{"formula": "wurtzite aluminum nitride", "sg": "P63mc", "case": "Na-on-Al substitution (NaAl), charge +1, spin 3/2, about C3v symmetry, nucleus: Na with 4 N at 2.19 to 2.22 Å, part of the defect, 2.19 Å from the atom with the most spin", "xc": "r2SCAN on HSE06 geometries", "remark": "the isotropic part lacks core polarization", "isotropic ²³Na hyperfine coupling a [MHz]": -17.5, "axial ²³Na hyperfine coupling b (A∥ = a + 2b) [MHz]": -2.35}
{"formula": "wurtzite zinc oxide", "case": "Na-vacancy pair (NaZn–VO), charge 0, spin 1/2, about Cs symmetry, nucleus: Na with 3 O at 2.16 to 2.18 Å, part of the defect, 3.27 Å from the atom with the most spin", "xc": "r2SCAN on HSE06 geometries", "remark": "this charge is never the stable one; the isotropic part lacks core polarization", "isotropic ²³Na hyperfine coupling a [MHz]": 36.6, "axial ²³Na hyperfine coupling b (A∥ = a + 2b) [MHz]": 5.28}
{"formula": "MgO", "sg": "Fm-3m", "case": "B on Mg's site next to Na on Mg's site, charge +1, spin 1/2, about C1 symmetry, nucleus: Na with 6 O at 2.20 to 2.28 Å, part of the defect, 2.27 Å from the atom with the most spin", "xc": "PBEsol on HSE06 geometries", "remark": "the isotropic part lacks core polarization", "isotropic ²³Na hyperfine coupling a [MHz]": -2.64, "axial ²³Na hyperfine coupling b (A∥ = a + 2b) [MHz]": 1.47}